First-principles data

monoclinic hafnium dioxide, interstitial hafnium, charge +3, spin 1/2, about C1 symmetry, nucleus: O with 3 Hf at 2.00 to 2.08 Å, 3.98 Å from the atom with the most spin by DD-PBE0 on HSE06 geometries → isotropic hyperfine parameter a for ¹⁷O -1.03 MHz, oxygen-17 anisotropic hyperfine constant b, defined by A∥ = a + 2b -2.75 MHz, ¹⁷O quadrupole coupling constant -1.26 MHz, atomic spin population (Voronoi partitioning) 0.019 electrons
polar orthorhombic (Pca21) ZrO2 with Pb on 6.25% of the cation sites and compensating vacancies on 3.12% of the O sites, stress-free, one quasi-random Zr30Pb2O62 cell, uniform polarization reversal with oxygen crossing the cation planes, through Pbcm by r2SCAN+rVV10 → cell volume per cation at the saddle point 33.48 Å³, calculated band gap (at the transition state) 3.20 eV
an adlayer of CHC on N/Ti-terminated TiN(100), 1.07 nm² cell by RPBE//rev-vdW-DF2 (remark: not checked against measurements; the surface itself rearranges) → average formation energy per adsorbate at a coverage of 5.6 nm⁻², relative to gas-phase CH4 and H2 4.81 eV, average formation energy per adsorbate at a coverage of 7.5 nm⁻², relative to gas-phase CH4 and H2 4.91 eV, average formation energy per adsorbate at a coverage of 9.3 nm⁻², relative to gas-phase CH4 and H2 5.13 eV
Si_2O≡Si dangling bond near the interface in Si(001)/SiO2/HfO2, 0.5 Å into the Si from interface 4, the lower (001) face of Si against SiO2, total charge 0, reaction: Si-H + NH3 → Si-NH2 + H2 by r2SCAN (remark: one path at one site in one model; not checked against measurements) → forward barrier height 2.70 eV
Al(iBu)3 adsorbed on bare Cu(111), coverage 0.67 per nm², intact by r2SCAN+rVV10 → surface deformation energy 0.03 eV, molecular deformation energy on adsorption 0.91 eV, interaction energy (E_int) of the distorted fragments, adsorbate and surface -2.76 eV, change in nonlocal dispersion energy on adsorption -1.11 eV
Cu2O(100) with 5.6 bridging OH/nm² (model of native copper oxide), reaction O-[C6H11]* + HfCl4 → O-HfCl3* + [C6H11]Cl at a full inhibitor layer of 3-hexyne (bound by hexyne + H* → C6H11*; 2.8 per nm²), less one molecule per cell,, 1.43 nm² cell by rev-vdW-DF2//r2SCAN+rVV10 (remark: not checked against measurements; a surface atom is drawn up, over an unknown barrier; other bonds change too) → reaction energy to the fully separated products, referenced to the separated reactants 1.47 eV
gaseous Rh(EtCp)(cod), cod: 1,5-cyclooctadiene by PBE0-D3(BJ) → minimum centre–ligand Rh–C bond length 2.096 Å, longest center-to-ligand Rh-C distance 2.284 Å, IAO charge on the central Rh 0.72 e, QTAIM charge on the central Rh atom 0.48 e
Cl substituting for Cu at the coincidence interface of Al-terminated θ-CuAl2(001) with TiN(001), one solute atom per 0.72 nm², matched at 1:4 surface cells, rotated by 0°, TiN strained by 0.3% and 0.3% by r2SCAN (remark: not checked against measurements; an idealized interface, with no sites tried inside the TiN) → surface segregation energy from a substitutional site in bulk CuAl2 to the TiN fracture surface (negative if favorable) -3.54 eV
decomposition of adsorbed SiCl2OC(CH3)(CHC(CH3)(O)) to adsorbed acetylacetonate and adsorbed SiCl2 on the silicon-terminated (111) surface of NiSi2, acac: acetylacetonate by rev-vdW-DF2 → O-Si separation at the saddle point for the dissociating bond 2.51 Å, magnitude of the imaginary vibrational wavenumber at the saddle point, slab kept rigid 50 1/cm, net adsorbate charge at the transition state from Bader analysis -0.71 e, zero-point energy correction to the forward activation energy -0.03 eV
amorphous In-Ga-Zn oxide (In:Ga:Zn = 3:1:2), O atom (bonded to 1 In and 2 Ga; 2.94 Å from the defect) at an O vacancy holding two H (charge +2; as one H on metal and a hydroxyl; the missing O was bonded to 1 In, 1 Ga and 2 Zn; nearest metals Zn at 1.7 Å, Ga at 2.0 Å, Zn at 2.1 Å, In at 3.0 Å and Ga at 3.4 Å) by HSE06 on r2SCAN geometries (remark: such values missed their lab check; a learned potential made the glass; includes a lasting rearrangement of the glass) → ¹⁷O quadrupolar coupling constant C_Q 5.75 MHz
the gas-phase dissociative electron attachment e⁻ + MoF2(OH) → MoF(OH)⁻ + F by ωB97M-V//ωB97X-D3(BJ) (remark: not checked against measurements; a ground state's spin is unsure) → 0 K thermochemical limit for the reaction 4.64 eV
zinc monoselenide (space group F-43m), Se-site Te at the (111) ISF, charge 0 by PBEsol on r2SCAN geometries (remark: not checked against measurements) → segregation energy at the site closest to the fault plane (negative = bound) -0.007 eV
zinc blende AlN co-doped with 25% Zn and 25% Ti on the cation sites, stress-free, one quasi-random Al24Zn12Ti12N48 cell by r2SCAN (remark: not checked against measurements) → total energy difference with respect to the wurtzite phase 40.4 meV per formula unit
an uncharged 180° domain wall in an NbOI2-type monolayer of NbOCl2, started within a pair of chains, two walls per 4 cells by PBEsol (remark: not checked against measurements; the wall may be at a saddle, and functionals differ widely) → σDW (negative if stripe domains are more stable) 0.90 meV/Å, wall width (from the steepest gradient between rows) 3.0 Å, polar displacement ratio u_max/u0 (peak between walls over uniform layer) 1
substitutional Mn on Al sites at the Σ3 (111)[1-10] STGB in CsCl-structured RuAl, 6.49 solute atoms per nm² by LDA + Landauer transport (remark: the same calculation in r2SCAN missed its lab check on pure metals' clean boundaries; the solute hardly binds there; the solute's site lies off the boundary plane; what a magnetic solute adds depends strongly on the functional; may not be converged) → solute-induced increase in specific grain boundary resistance 0.32 fΩ m², areal resistance 1.81 fΩ m², average electron reflection coefficient 71.5 %, Landauer G/A 0.3946 ×10¹⁵ S/m²
gas-phase protolysis Pt(CH3)3Cp + HCl → Pt(CH3)2CpCl + CH4 by ωB97M-V//ωB97X-D3(BJ) (remark: this method missed its lab check on transition metals' reaction enthalpies) → ΔH of reaction at 298 K -70.3 kJ mol⁻¹, ΔGr at 1 bar and 100 °C -61.8 kJ mol⁻¹, ΔGr at 1 bar and 200 °C -59.6 kJ mol⁻¹, ΔGr at 1 bar and 300 °C -57.4 kJ mol⁻¹, ΔGr at 1 bar and 400 °C -55.0 kJ mol⁻¹
rearranged CHBr3⁺ → CBr3 + H⁺ (gas phase) by ωB97M-V//ωB97X-D3(BJ) (remark: not checked against measurements) → dissociation energy (T = 0 K) 7.33 eV
process 1/4 Mo4F20 (solid) → MoF5 (gas), molecular crystal, space group C2/m, 1 formula unit per primitive cell by rev-vdW-DF2 (remark: this method missed its lab check on differences between like compounds; probably too high, as the crystal has no thermal expansion or disorder; the crystal's vibrations may need more k-points; a very soft mode may overstate the entropy and pressure) → sublimation entropy ΔS_sub at 298 K and 1 bar 191 J/(mol K)
a-InGaZnO4 obtained at a quenching rate of 3 K ps⁻¹, O atom (bonded to 1 Ga and 2 Zn at 1.80 to 1.98 Å), defect-free, quenched sample 7 by r2SCAN with semicore states (remark: such values missed their lab check; a learned potential made the glass) → ¹⁷O quadrupolar coupling constant C_Q 5.41 MHz
Y,Sc-codoped m-HfO2 (P21/c), 6.25% Y and 6.25% Sc per cation site, compensating V_O on 3.12% of O sites, stress-free, one quasi-random Hf28Y2Sc2O62 cell by PBEsol (remark: not checked against measurements) → shortest pseudocubic lattice parameter 5.136 Å, intermediate pseudo-cubic cell parameter 5.173 Å, longest pseudocubic lattice constant 5.286 Å
NbSe3 (space group P21/m), r2SCAN structure, axes b < a < c by LAK + Boltzmann transport with a constant mean free path (remark: the same calculation in r2SCAN missed its lab check; without dispersion, so weakly bound layers or chains may lie too far apart; so anisotropic that a polycrystal's value can lie far from the mean; numerically unsure, as it hardly conducts in one direction) → 1/(e·abs(mean RH)) at 295 K 0.0997 ×10²² cm⁻³
bulk LaF3 (space group P-3c1), etch reaction LaF3(s) + 2 Hacac(g) → LaF(acac)2(g) + 2 HF(g) by HSE06-D3(BJ)//r2SCAN+rVV10 (remark: only r2SCAN+rVV10 has a lab check's verdict) → ΔE_overall per atom removed 3.66 eV
Al(N(CH3)2)(C2H5) fragment on the aluminum-terminated Al3Ta(110) surface by rev-vdW-DF2 → shortest interfacial Al–Ta bond, adsorbate Al to surface Ta 2.72 Å, minimum Al-Al bond length between adsorbate and surface 2.81 Å, shortest interfacial N–Al bond, adsorbate N to surface Al 2.01 Å, Al–C bond distance in the adsorbate 1.99 Å, internal C-C bond length of the adsorbate 1.54 Å, Al–N bond distance in the adsorbate 1.99 Å
Hf(OH)3-NH2 + H3O⁺ acid hydrolysis reaction (aq, Hf–N cleavage, cluster model of oxidized Hf nitride surface), 3 further explicit waters, etchant at 1 mol/L, hydrolysis by LC-ωPBE-D3(BJ)/SMD//B3LYP-D4 (remark: this method missed its lab check; the metal has fewer neighbors than in many solids, so may react far more easily than its film; the metal may hold too few waters; ωB97M-V's barriers on metals are below measured ones) → Gibbs energy of activation at 25 °C taken as the largest increase from the reactants or any preceding minimum 52.8 kJ mol⁻¹, per-bond log10 TST rate (rate in s⁻¹) for 1 M etchant at T = 25 °C 3.5
Si(001)-(2×1):H surface, apart from the reacting sites, reaction Si3H8(g) → Si2H5* + SiH3* (dissociative adsorption; Si2H5 goes to the Ge atom and SiH3 to the Si atom) at the two atoms of one dimer (bare Si and bare Ge), 2.36 nm² cell by HSE06-D3(BJ)//r2SCAN+rVV10 (remark: r2SCAN+rVV10 missed its lab check on barriers) → surface reaction barrier from the adsorbed reactant, E_act 0.30 eV, apparent activation energy (TS relative to the separated reactants) -0.53 eV, Ea,rev 2.26 eV, overall activation energy, largest rise from any state to a later one 0.30 eV
gaseous Fe(C2H4)(CO)3, name: tricarbonyl(ethylene)iron by ωB97M-V//ωB97X-D3(BJ) (remark: a ground state's spin is unsure; spin-contaminated) → E(anion//anion) − E(anion//neutral) -0.63 eV
ScIr3B4 (space group P63/m), r2SCAN structure by r2SCAN + Boltzmann transport with a constant mean free path (remark: this method missed its lab check) → 1/(e·abs(mean RH)) at 295 K 0.265 ×10²² cm⁻³, Hall mobility per nm of mean free path at 295 K 4.39 cm2/V·s
amorphous oxide with a metal composition of In:Ga:Zn = 1:1:2, O atom (bonded to 1 Ga and 3 Zn; 3.87 Å from the defect) at interstitial H (charge -1; as a hydroxyl; nearest metals Ga at 2.3 Å, Zn at 2.4 Å, Zn at 2.5 Å, Ga at 2.6 Å and In at 2.8 Å) by r2SCAN (remark: not checked against measurements; a learned potential made the glass; metals trap two of the electrons, and in HSE06 such forms are almost never as stable as charge +1; includes a lasting rearrangement of the glass; without the cell's charged background, about 0.2 eV higher per unit of positive charge; with the core hole its sign may differ) → initial-state chemical shift of the O 1s binding energy from its mean in the defect-free film 0.12 eV, initial-state O 1s core-level binding energy shift relative to the same atom in the defect-free structure -0.34 eV
gaseous Ir(CNMe), name: (methyl isocyanide)iridium by binary-encounter-Bethe (BEB) theory on Hartree-Fock orbitals with an ωB97M-V threshold (remark: not checked against measurements; Hartree-Fock's electronic state may differ from DFT's) → Maxwell-averaged electron ionisation rate coefficient ⟨σv⟩ at Te = 2 eV 9.9e-16 m³/s, Maxwell-averaged electron ionisation rate coefficient ⟨σv⟩ at Te = 3 eV 5.5e-15 m³/s, Maxwell-averaged electron ionisation rate coefficient ⟨σv⟩ at Te = 5 eV 2.6e-14 m³/s, Maxwell-averaged electron ionisation rate coefficient ⟨σv⟩ at Te = 10 eV 1.1e-13 m³/s
reaction Ru(dmbd)(CO)2* → Ru(dmbd)(CO)* + CO* on Ru(0001), dmbd: 2,3-dimethylbutadiene by RPBE//rev-vdW-DF2 (remark: this method puts whole depositions too far uphill) → ΔEr (each adsorbed species calculated separately) 0.03 eV
two-atom system of uncharged Cs and Ta in free space, lowest electronic state found, the interaction energy over the bare nuclei's repulsion by scalar-relativistic r2SCAN (remark: not checked against measurements) → ratio of the interatomic potential to the unscreened nuclear Coulomb repulsion at 0.9 Å 0.00764, ratio of the interatomic potential to the unscreened nuclear Coulomb repulsion at 1 Å 0.00547, ratio of the interatomic potential to the unscreened nuclear Coulomb repulsion at 1.1 Å 0.00394
bare silicon (001) surface with a 2×1 reconstruction, band of the C-H stretch of CH bonded to three Si (one mode per cell) at the reacting site after the step PH3(g) → PH2* + H* (at the two atoms of one dimer (bare Si and bare C)), 2.4 nm² cell by r2SCAN+rVV10 (remark: not checked against measurements; this method's intensities are noisy on Si and Ge, and weak ones by twofold or more; the product may have lower forms) → per-cell infrared absorption intensity for light polarized normal to the surface 0.5 km/mol